First-principles data

PBEsol predicts that tetragonal (P42/nmc) HfO2 co-doped with Al on 6.25% and Y on 6.25% of the cation sites, with compensating vacancies on 3.12% of the O sites (fully relaxed, single Hf28Al2Y2O62 SQS) (remark: the same calculation in r2SCAN+rVV10 missed its lab check; the tetragonal cell is distorted, and is tetragonal only on average) has a mean static permittivity (at fixed strain) of 27.7, a lowest principal static permittivity (at fixed strain) of 23.8, a middle principal static permittivity (at fixed strain) of 25.9 and a highest principal static permittivity (at fixed strain) of 33.3. CCSD(T)//ωB97X-D3(BJ) gives the gas-phase ion-pair formation e⁻ + SnMe(OMe) → Sn(OMe)⁺ + CH3⁻ + e⁻ (remark: not checked against measurements) a thermochemical threshold energy at 0 K of 8.85 eV. PBEsol predicts that the W impurity on the (111) surface of copper (Cu) (Fm-3m, #225) (W adsorbed against a close-packed step (type B, triangular microfacet), adatom spacing 7.6 Å along the step, unreconstructed vicinal (332) with 11.7 Å terraces) (remark: converged only to about 0.04 eV) has a change in the work function from the clean surface's of -0.10 eV. HSE06 ΔSCF on r2SCAN geometries gives the O atom (of those within 4 Å) whose 1s level changes most at an O vacancy (charge 0) in amorphous 2:3:1 indium-gallium-zinc oxide (remark: not checked against measurements; a learned potential made the glass; some sites may ionize in a larger cell) a core-level O 1s binding-energy shift (relative to its element's mean in the defect-free film, mean over 7 sites) of -0.23 eV, a core-level O 1s binding-energy shift (relative to its element's mean in the defect-free film, lowest of 7 sites) of -0.67 eV, a core-level O 1s binding-energy shift (relative to its element's mean in the defect-free film, highest of 7 sites) of 0.43 eV and a scatter (1σ) of the core-level O 1s binding-energy shift (over 7 sites) of 0.41 eV. PBEsol predicts that a 5-atom Ni cluster on α-cristobalite SiO2(101) with 4.9 F per nm² (lowest form found, unreacted with the surface) (remark: the same calculation in r2SCAN+rVV10 missed its lab check; a lower flat form between the capping groups may have been missed; the program warned about an electronic state; a cluster changed between flat and heaped in this method) has an energy per atom relative to the bulk metal of 2.44 eV and a binding energy per atom against free atoms (positive if bound) of 3.02 eV. r2SCAN+rVV10 predicts that the band of the symmetric C-H stretch of CH3 bonded to three Ru (one mode per cell) at the reacting site before the step Me* + H* → CH4 (earlier: CH4 dissociates at a bond to H) on clean Ru(0001) (1.0 nm² per periodic cell) (remark: such values missed their lab check in r2SCAN+rVV10) has a harmonic wavenumber of 2739 cm-1, an anharmonic wavenumber (Morse estimate) of 2589 cm-1 and a harmonic wavenumber with D in place of H of 1973 cm-1. r²SCAN gives substitutional Mn on Si sites at the (011) twin boundary of C54-TiSi2 (1 solute atom per 1.13 nm², axes chosen with a < b < c) (remark: not checked against measurements; the fracture surfaces are metastable) a Rice-Wang change in the work of separation per solute atom (negative if embrittling) (solute at its most stable site on either fracture surface) of -0.97 eV, a change in the work of separation per area (solute at its most stable site on either fracture surface) of -0.14 J/m² and a free-surface segregation energy from a substitutional site in bulk TiSi2 (negative if bound) (solute at its most stable site on either fracture surface) of -1.28 eV. ωB97X-D3(BJ) gives gaseous InMe2(StBu) (name: (tert-butanethiolato)dimethylindium) a In-C distance (center to ligand) of 2.141 Å, a In-S distance of 2.373 Å, a C-In-C angle of 125 degrees, a smallest C-In-S angle of 111 degrees and a largest C-In-S angle of 123 degrees. r2SCAN-D4//ωB97X-D3(BJ) gives O⁻ formation from gaseous CF3CO by electron-induced ion-pair dissociation, leaving a rearranged CF3C⁺ fragment (parent molecule: trifluoroacetyl radical) (remark: not checked against measurements) a thermochemical threshold energy at 0 K of 15.02 eV. ωB97M-V/C-PCM//B3LYP-D4 predicts that SiGe cluster model Ge(SiH3)2(OH)-H undergoing Ge-H oxidation by H2O2 in water (oxidation in a single elementary step, 1 molar etchant, 3 more waters included explicitly) (remark: this method missed its lab check) has a Gibbs energy of the reactant complex relative to the separated reactants (25 °C) of 18.8 kJ/mol and a Gibbs energy of the product complex relative to the separated reactants (25 °C) of -363.8 kJ/mol. r2SCAN+rVV10 predicts that a substrate-free HfO2 film with a thickness of 8 cation layers, cut parallel to the (110) plane of the polar Pca21 crystal (c as the polar axis, biaxial strain of -1.5%, no adsorbates) (remark: not checked against measurements) has an effective coordination number in cation layer 1 (counted from the surface, mean of both faces) of 5.3, an effective coordination number in cation layer 2 (counted from the surface, mean of both faces) of 6.7, an effective coordination number in cation layer 3 (counted from the surface, mean of both faces) of 6.9 and an effective coordination number in cation layer 4 (counted from the surface, mean of both faces) of 6.8. PBE0-D3(BJ)//ωB97X-D3(BJ) predicts that the gas-phase dissociative electron attachment e⁻ + InCl2(NH3) → InCl(NH3)⁻ (as loosely held pieces) + Cl (remark: not checked against measurements) has a thermochemical threshold energy at 0 K of 2.08 eV.